{"formula": "the gas-phase dissociative electron attachment e⁻ + Hf(EtCp)(NMe2)2 → Hf(EtCp)(NMe2) + NMe2⁻", "xc": "B2GP-PLYP-D3(BJ)//ωB97X-D3(BJ)", "remark": "not checked against measurements", "thermodynamic threshold energy at 0 K [eV]": 3.66}